First-principles data

r2SCAN0 predicts that rhombohedral CaIn$_2$PbCl$_6$ (space group R3) has a calculated minimum direct band gap of 5.367 eV. rev-vdW-DF2 gives rhombohedral Ge$_4$Sb$_2$S$_7$ (space group R$\bar{3}$m) (uniaxial strain ε = -3% along [1$\bar{1}$00]) a calculated minimum direct band gap of 0.320 eV. PBEsol predicts that tetragonal Ca$_2$Sr$_2$SiGe (space group P$\bar{4}$m2) has a calculated minimum direct band gap of 0.321 eV. M06-SX predicts that Sn3Cd3Se5Te (space group P3m1) has a calculated minimum direct band gap of 0.586 eV. MS2 gives monoclinic CdAl$_4$SbAs$_3$Se (space group Pm) a calculated minimum direct band gap of 1.346 eV. HSE06 predicts that hexagonal lead(IV) sulfide (space group P6$_3$mc) (fixed SnS$_2$ cell) has a calculated minimum direct band gap of 1.002 eV. HSE06+D3 predicts that FeO4 (space group I-42m) has a calculated minimum direct band gap of 2.231 eV, a Voigt–Reuss–Hill shear modulus of 3.54 GPa, a Young's modulus E in the Hill approximation of 8.61 GPa, a C$_{11}$ of 11.97 GPa, a C$_{12}$ of -1.69 GPa and a C$_{13}$ of 3.39 GPa. LC-ωPBE gives rhombohedral Ba$_3$Be$_3$As$_2$PH$_3$ (space group R3) (+2.4% biaxial strain parallel to (10$\bar{1}$0)) a calculated minimum direct band gap of 6.988 eV.